An O atom (in C3H10NOSn; bonded to H and Sn, and to Zn of the surface) of the adsorbed product of the step O-SnMe(NMe2)2* + H2O → O-SnMe(NMe2)(OH)* + HNMe2 (earlier: SnMe(NMe2)3 binds at O-H and loses NMe2 as HNMe2) on hydroxylated wurtzite ZnO(0001) surface with 5.6 OH per nm² in bridge sites (adsorbate coverage of 0.92 per nm²) was studied in r2SCAN ΔSCF on r2SCAN+rVV10 geometries (remark: its lab check passed, but had no case like this; the slab has an unscreened polarization field; the slab's own field lowers the top's lines by roughly 0.2 eV against the substrate's; the product may have lower forms), where its O 1s binding energy (referenced to the vacuum level of the adsorbate-free surface, calibrated to one measured line) equals 534.66 eV, its oxygen 1s core-electron binding energy shift (ΔCEBE) from the same level in the substrate equals 1.38 eV and its initial-state contribution to the substrate-referenced oxygen 1s binding-energy shift equals 0.45 eV.
Within PBEsol ΔSCF on r2SCAN+rVV10 geometries, an O atom (in H3OSi; bonded to H and Si, and to Hf of the surface) of the adsorbed product of the step O-SiH2(NEt2)* + H2O → O-SiH2(OH)* + HNEt2 (earlier: SiH2(NEt2)2 binds at O-H and loses NEt2 as HNEt2) on hydroxylated (-111) surface of monoclinic HfO2 with 2.3 terminal and 2.3 bridging OH groups per nm² (adsorbate coverage of 0.76 per nm²) (remark: its lab check passed, but had no case like this; the product may have lower forms) is found to have an O 1s binding energy (referenced to the vacuum level of the adsorbate-free surface, calibrated to one measured line) of 537.76 eV and an oxygen 1s core-electron binding energy shift (ΔCEBE) from the same level in the substrate of 2.41 eV.
Within HSE06 ΔSCF on r2SCAN+rVV10 geometries, an O atom (in HO2; bonded to O, and to Ti of the surface; accepting an H bond from O) of the adsorbed product of the step OH* + H2O2 → OOH* + H2O on hydroxylated anatase TiO2(001) surface (4.7 terminal OH/nm²) (adsorbate coverage of 0.78 per nm²) (remark: the real surface's full reconstruction is left out; the product may have lower forms; less sure, as electrons probably drifted into a level that the hole pulls down) is found to have an O 1s binding energy (referenced to the vacuum level of the adsorbate-free surface, calibrated to one measured line) of 538.08 eV and an oxygen 1s core-electron binding energy shift (ΔCEBE) from the same level in the substrate of 2.33 eV.
An O atom (in C10H24N3O3W; bonded to 2 O) of the adsorbed product of the step O-W(NtBu)2(NMe2)* + O3 → O-W(NtBu)2(NMeCH2-OOOH)* (earlier: W(NtBu)2(NMe2)2 binds at O-H and loses NMe2 as HNMe2) on α-cristobalite SiO2(101) with 4.9 single silanols per nm² (coverage 0.61 per nm²) was studied in HSE06 ΔSCF on r2SCAN+rVV10 geometries (remark: its lab check passed, but had no case like this; the product may have lower forms; less sure, as electrons probably drifted into a level that the hole pulls down), where its O 1s binding energy (referenced to the vacuum level of the adsorbate-free surface, calibrated to one measured line) equals 541.03 eV and its oxygen 1s core-electron binding energy shift (ΔCEBE) from the same level in the substrate equals 3.08 eV.
Within PBEsol ΔSCF on r2SCAN+rVV10 geometries, a surface O atom (bonded to La, and to C of the adsorbate; 1.8 Å above the adsorbate-free surface's top heavy atom) beside intact adsorbed Mo(CO)6 on bare h-La2O3(0001) (adsorbate coverage of 0.83 per nm²) (remark: its lab check passed, but had no case like this; a bond of the surface opens; a little less sure, as it converged slowly) is found to have an O 1s binding energy (referenced to the vacuum level of the adsorbate-free surface, calibrated to one measured line) of 535.44 eV.
An O atom (in C4H10AlO4; bonded to C and Al; accepting an H bond from O) of the adsorbed product of the step O-AlMe(OiPr)* + O3 → O-Al(OiPr)(OOOMe)* (earlier: AlMe2(OiPr) monomer binds at O-H and loses Me as CH4) on hydroxylated α-Al2O3(0001), with 15.3 bridging OH per nm² (coverage 0.73 per nm²) was studied in PBEsol ΔSCF on r2SCAN+rVV10 geometries (remark: its lab check passed, but had no case like this; the product may have lower forms), where its O 1s binding energy (referenced to the vacuum level of the adsorbate-free surface, calibrated to one measured line) equals 534.89 eV and its oxygen 1s core-electron binding energy shift (ΔCEBE) from the same level in the substrate equals 0.55 eV.
Within HSE06 ΔSCF on r2SCAN+rVV10 geometries, a surface O atom (bonded to 2 Ga, and to Si of the adsorbate; level with the adsorbate-free surface's top heavy atom) beside reacted Si2H6 (split into H5Si2 (on O) and H (on Ga)) on bare (010) β-Ga2O3 (adsorbate coverage of 0.73 per nm²) (remark: its lab check passed, but had no case like this; the surface is metastable, as it has a lower form; other products may be lower) is found to have an O 1s binding energy (referenced to the vacuum level of the adsorbate-free surface, calibrated to one measured line) of 537.38 eV and an oxygen 1s core-electron binding energy shift (ΔCEBE) from the same level in the substrate of 1.09 eV.
An O atom (in C2H3O2; bonded to C, and to In of the surface; one of 2 alike) of the adsorbed product of the step OH* + AcOH → OAc* + H2O on (111) facet of In2O3 in the bixbyite structure, hydroxylated to 3.4 bridging OH per nm² (adsorbate coverage of 0.56 per nm²) was studied in r2SCAN ΔSCF on r2SCAN+rVV10 geometries (remark: the product may have lower forms), where its O 1s binding energy (referenced to the vacuum level of the adsorbate-free surface, calibrated to one measured line) equals 536.15 eV, its oxygen 1s core-electron binding energy shift (ΔCEBE) from the same level in the substrate equals 2.28 eV, its initial-state contribution to the substrate-referenced oxygen 1s binding-energy shift equals 0.87 eV and its O 1s final-state shift vs. the substrate line equals 1.41 eV.